According to SCAN, intermetallic PdLiIn₂ [Fm-3m, no. 225] has an atomic volume of 17.2 Å^3/atom. According to rVV10, rubidium potassium mercury phosphide (RbKHgP) [P6₃mc, no. 186] has a ΔE_f of -0.18 eV/atom. According to DFT-PBEsol, cadmium mercury zinc telluride (CdHgZnTe₃) [Cm, no. 8] has a Debye characteristic temperature from elastic data of 168.0 K. According to DFT-PBEsol, HgZnSeTe [Cc] has a ΔE_f of -0.34 eV/atom. At the DFT-PBEsol level, Cd₂SnPbGe₂P₂As₂ [P1, no. 1] shows an atomic volume of 23.9 Å^3/atom. According to DFT-PBEsol, intermetallic ZnAu [R-3m, no. 166] (m/n superlattice, m = 4, n = 4) has a basal-plane ρ_e-ph at 300 K of 6.877 μΩ·cm, a phonon contribution to the c-axis resistivity at 300 K of 11.39 μΩ·cm, an electron-phonon interaction constant lambda of 0.486 and an electronic mean free path at T = 300 K of 12.56 nm. In experiments on ZnAu (Pm-3m), the resistivity is 7.9 μΩ cm (298 K). At the SevenNet-l3i5 (machine-learned potential) level, ordered Sn₀.₂₅Si₀.₇₅ [Cmcm, no. 63] (-0.75% isotropic strain within the (100) plane) shows an elastic strain energy of 0.947 meV/atom and a mean in-plane stress σ_∥ (positive = tensile) of -0.852 GPa. According to PET-OMat-S (machine-learned potential), niobium digermanide (NbGe₂) [Fddd, no. 70] (remark: without LO-TO splitting) has a highest-frequency Γ mode without LO–TO splitting of 269 cm^-1. At the PBEsol+DMFT level, L21 MnCo₂Ti (in the MnCo₂Sn lattice) shows a maximum dynamically screened moment of a d shell in the paramagnetic state of 3.607 Bohr magnetons and a max. d-shell μ_inst of 3.752 Bohr magnetons. At the DD-r2SCANH level, zircon lutetium orthovanadate (+2.4% axial strain along [001] at fixed cross-section) shows a computed band gap of 5.38 eV. Experimentally, unstrained LuVO4 (I41/amd) has a band gap of 3.8 eV (single crystal). According to DFT-HSE06, Cu₂GaBS₄ [I-4, no. 82] (+4.5% axial strain along [100] at fixed cross-section) has a computed lowest direct bandgap of 2.862 eV, an elastic strain energy of 13.39 meV/atom and a uniaxial stress σ (positive in tension) of 5.612 GPa. At the TPSS level, intermetallic TaNiGa [F-43m, no. 216] (-1% isotropic strain within the (001) plane) (remark: doubtful: the gap is so narrow that the bands may be crossed or inverted) shows a computed band gap of 0.10 eV.